First-principles data

Compound & Symmetry & System & Method & Calculated minimum direct energy gap [eV] \\
\hline
Na2InBiI6 & R3 & +1% biaxial strain in the (0001) plane & PBEsol+D3(BJ) & 1.733 \\